DFT results

## BN (F$\bar{4}$3m), substitutional vanadium impurity at the B site, net spin moment: 2 μB for charge 0, 3 μB for charge -1
DD-r2SCAN results
mass-weighted lattice relaxation ΔQ between the 0 and -1 charge states: 0.85 amu^½ Å
max. atomic displacement, 0/-1: 0.11 Å